Calculated properties

[DFT-LDA] WMoS4, 2D form, -0.75% in-plane uniaxial strain perpendicular to the shortest lattice vector: VBM depth below vacuum = 6.07 eV